First-principles data

formula & case & method & remark & Ir-O bond distance [Å] & minimum bond distance r_min(Ir–Ir) [Å] & Ir-Ir bond length (max) [Å] & surface–adsorbate Ir–C bond length [Å] \\
\hline
(2×2) phase of fcc-site O on Ir(111) at 1/4 ML coverage & surface Ir atom (bonded to O and 9 Ir, and to C of the adsorbate; 1.1 Å below the adsorbate-free surface's top heavy atom) beside intact adsorbed Co(CO)3(NO), areal coverage of 0.98 per square nanometer & r2SCAN+rVV10 & partly dissociated, with a bond stretched by over 18%; at best metastable, as a reacted form is lower & 2.06 & 2.61 & 2.83 & 2.11 \\